Calculated properties

Task: estimate the ωB97M-V/SMD//B3LYP-D4 result for the second transition state in the aqueous cleavage of the Si-N bond of Si(NH2)(OH)2-NH2 (a cluster model of silicon nitride) by H3PO4 with H3O⁺ (3 further explicit waters, etchant at 1 mol/L, its parts already together, associative path; at this point: Si-N breaks and H transfer).
Answer: Wiberg bond order (WBO) of the silicon–nitrogen bond to the leaving group 0.09, charge of the central Si in Knizia's intrinsic atomic orbital scheme 1.93 e and intrinsic atomic orbital (IAO) charge of the departing nitrogen -0.85 e

Task: estimate the ωB97M-V/SMD//B3LYP-D4 result for intermediate IM1 of aqueous-phase Si-N bond hydrolysis facilitated by H3PO4 in the Si3N4 model cluster SiF3-NHSiF3 (3 further explicit waters, etchant at 1 mol/L, associative path; at this point: adduct).
Answer: Wiberg bond order (WBO) of the silicon–nitrogen bond to the leaving group 0.72, charge of the central Si in Knizia's intrinsic atomic orbital scheme 2.00 e, intrinsic atomic orbital (IAO) charge of the departing nitrogen -1.22 e and WBI(Si–O, new bond) 0.58

Task: estimate the ωB97M-V/SMD//B3LYP-D4 result for the third intermediate in the aqueous cleavage of the Si-N bond of SiCl(OH)2-NHSiH3 (a cluster model of nitride with leftover Cl) by F⁻ with NH4⁺ (3 further explicit waters, etchant at 1 mol/L, its parts already together, associative path; at this point: adduct).
Answer: Wiberg bond order (WBO) of the silicon–nitrogen bond to the leaving group 0.42, charge of the central Si in Knizia's intrinsic atomic orbital scheme 1.79 e, intrinsic atomic orbital (IAO) charge of the departing nitrogen -0.94 e and WBI(Si–F, new bond) 0.57

Q: What does ωB97M-V/SMD//B3LYP-D4 give for the second intermediate in the aqueous cleavage of the Si-N bond of Si(OH)2F-NHSiH3 (a cluster model of silicon nitride) by HF2⁻ with NH4⁺ (3 further explicit waters, etchant at 1 mol/L, its parts already together, associative path; at this point: adduct)?
A: The Wiberg bond order (WBO) of the silicon–nitrogen bond to the leaving group is 0.43, the charge of the central Si in Knizia's intrinsic atomic orbital scheme is 1.95 e and the intrinsic atomic orbital (IAO) charge of the departing nitrogen is -0.96 e.

Task: estimate the ωB97M-V/SMD//B3LYP-D4 result for the second transition state for cleavage of the Si–N bond in the SiBN cluster model SiF3-NHBH2 by HF2⁻ in water (3 further explicit waters, etchant at 1 mol/L, associative path; at this point: H transfer).
Answer: Wiberg bond order (WBO) of the silicon–nitrogen bond to the leaving group 0.51, charge of the central Si in Knizia's intrinsic atomic orbital scheme 2.05 e and intrinsic atomic orbital (IAO) charge of the departing nitrogen -0.93 e

Task: estimate the ωB97M-V/SMD//B3LYP-D4 result for the first transition state for Si-N bond cleavage in the silicon nitride cluster model Si(OH)3-NHSi(NH2)3 by H3PO4 in water (3 further explicit waters, etchant at 1 mol/L, associative path; at this point: Si-O forms).
Answer: Wiberg bond order (WBO) of the silicon–nitrogen bond to the leaving group 0.54, charge of the central Si in Knizia's intrinsic atomic orbital scheme 1.88 e, intrinsic atomic orbital (IAO) charge of the departing nitrogen -0.96 e and Wiberg bond index of the forming Si–O bond 0.25

Q: What does ωB97M-V/SMD//B3LYP-D4 give for intermediate 2 for F⁻-mediated cleavage of the Si–N bond of SiF3–NHSiF3, a cluster model of silicon nitride, in water (3 further explicit waters, etchant at 1 mol/L, associative path; at this point: adduct)?
A: The Wiberg bond order (WBO) of the silicon–nitrogen bond to the leaving group is 0.59, the charge of the central Si in Knizia's intrinsic atomic orbital scheme is 1.96 e, the intrinsic atomic orbital (IAO) charge of the departing nitrogen is -1.23 e and the WBI(Si–O, new bond) is 0.35.

Q: What does ωB97M-V/SMD//B3LYP-D4 give for the second intermediate in the aqueous cleavage of the Si-N bond of Si(CH3)(NH2)2-NHSiH3 (a cluster model of SiCN) by two HF (3 further explicit waters, etchant at 1 mol/L, its parts already together, associative path; at this point: adduct)?
A: The Wiberg bond order (WBO) of the silicon–nitrogen bond to the leaving group is 0.83, the charge of the central Si in Knizia's intrinsic atomic orbital scheme is 1.72 e, the intrinsic atomic orbital (IAO) charge of the departing nitrogen is -1.16 e and the WBI(Si–F, new bond) is 0.46.

Q: What does ωB97M-V/SMD//B3LYP-D4 give for the second intermediate (IM2) in Si-N bond cleavage by H3PO4(aq) in silicon nitride modeled as the cluster SiF3-NHSiH3 (no further explicit waters, etchant at 1 mol/L, associative path; at this point: adduct)?
A: The Wiberg bond order (WBO) of the silicon–nitrogen bond to the leaving group is 0.47, the charge of the central Si in Knizia's intrinsic atomic orbital scheme is 2.03 e, the intrinsic atomic orbital (IAO) charge of the departing nitrogen is -0.95 e and the WBI(Si–O, new bond) is 0.62.

Q: What does ωB97M-V/SMD//B3LYP-D4 give for the second transition state in the aqueous cleavage of the Si-N bond of Si(OH)F2-NHSiH3 (a cluster model of silicon nitride) by F⁻ with NH4⁺ (3 further explicit waters, etchant at 1 mol/L, its parts already together, associative path; at this point: 2 H transfers)?
A: The Wiberg bond order (WBO) of the silicon–nitrogen bond to the leaving group is 0.60, the charge of the central Si in Knizia's intrinsic atomic orbital scheme is 1.99 e and the intrinsic atomic orbital (IAO) charge of the departing nitrogen is -1.06 e.

Q: What does ωB97M-V/SMD//B3LYP-D4 give for the initial TS of acidic hydrolytic cleavage of the Si–N bond in Si(OH)3–NHSiH3 (silicon nitride cluster model) by H3O⁺ in aqueous solution (2 further explicit waters, etchant at 1 mol/L, associative path; at this point: Si-O forms)?
A: The Wiberg bond order (WBO) of the silicon–nitrogen bond to the leaving group is 0.55, the charge of the central Si in Knizia's intrinsic atomic orbital scheme is 1.90 e, the intrinsic atomic orbital (IAO) charge of the departing nitrogen is -0.94 e and the Wiberg bond index of the forming Si–O bond is 0.08.

Q: What does ωB97M-V/SMD//B3LYP-D4 give for the second intermediate in the aqueous cleavage of the Si-N bond of Si(SiH3)3-NHSiH3 (a cluster model of silicon-rich nitride) by F⁻ (3 further explicit waters, etchant at 1 mol/L, associative path; at this point: adduct)?
A: The Wiberg bond order (WBO) of the silicon–nitrogen bond to the leaving group is 0.36, the charge of the central Si in Knizia's intrinsic atomic orbital scheme is 0.51 e, the intrinsic atomic orbital (IAO) charge of the departing nitrogen is -0.98 e and the WBI(Si–F, new bond) is 0.40.

Task: estimate the ωB97M-V/SMD//B3LYP-D4 result for the second intermediate in the aqueous cleavage of the Si-N bond of Si(NH2)(OH)2-NHSiH3 (a cluster model of silicon nitride) by HF with H3PO4 (3 further explicit waters, etchant at 1 mol/L, its parts already together, associative path; at this point: adduct).
Answer: Wiberg bond order (WBO) of the silicon–nitrogen bond to the leaving group 0.44, charge of the central Si in Knizia's intrinsic atomic orbital scheme 1.84 e and intrinsic atomic orbital (IAO) charge of the departing nitrogen -0.93 e

Q: What does ωB97M-V/SMD//B3LYP-D4 give for the second saddle point on the path by which water, aided by NH3, cleaves the Si–N bond of the silicon nitride model compound Si(NH2)F2-NHSiH3 in aqueous solution (3 further explicit waters, etchant at 1 mol/L, associative path; at this point: H transfer)?
A: The Wiberg bond order (WBO) of the silicon–nitrogen bond to the leaving group is 0.78, the charge of the central Si in Knizia's intrinsic atomic orbital scheme is 1.89 e and the intrinsic atomic orbital (IAO) charge of the departing nitrogen is -1.19 e.